Calculated properties

Within HSE06 on r²SCAN geometries, an O atom (bonded to 1 In, 1 Ga and 1 Zn; 3.42 Å from the defect) at interstitial H (charge -1; as a hydroxyl; nearest metals Zn at 2.2 Å, Zn at 2.3 Å, Ga at 2.4 Å, In at 2.7 Å and In at 3.0 Å) in a-InGaZnO4 (remark: such values missed their lab check; a learned potential made the glass; it may ionize in a larger cell; metals trap two of the electrons, and in HSE06 such forms are almost never as stable as charge +1; includes a lasting rearrangement of the glass) is found to have an oxygen-17 quadrupolar coupling C_Q of 4.35 MHz.